DFT results

According to r2SCAN on HSE06 geometries, Al on Hf's site next to N on O's site in monoclinic HfO2 [P21/c] (charge +1, spin 1/2, on the O site with 3 Hf at a mean 2.08 Å, about C1 symmetry, nucleus: Hf with 7 O at 2.03 to 2.27 Å, 4.38 Å from the atom with the most spin) (remark: this charge is never the stable one; the isotropic part lacks core polarization) has a Hf-177 isotropic HFCC of 4.40 MHz and a ¹⁷⁷Hf dipolar HFC A_dip (A∥ = A_iso + 2A_dip) of 0.42 MHz.